Task: estimate the harmonic transition-state theory on r²SCAN+rVV10//rev-vdW-DF2 result for the reaction MoCp2Cl2* + Zn* → MoCp2Cl* + ZnCl* on Mo(110) (remark: the same calculation in rev-vdW-DF2 missed its lab check on barriers; the path may rise further; the barrier may be far too high, as the path may not begin at the reactant's lowest pose; only an estimate, as no saddle converged).
Answer: log10 of the forward reaction rate per site in s⁻¹ at unit coverages and 200 °C -13.9, log10 of the forward reaction rate per site in s⁻¹ at unit coverages and 300 °C -9.0, log10 of the forward reaction rate per site in s⁻¹ at unit coverages and 400 °C -5.7 and log10 of the site-normalized backward rate constant in s⁻¹ at unit coverages, 300 °C -33.9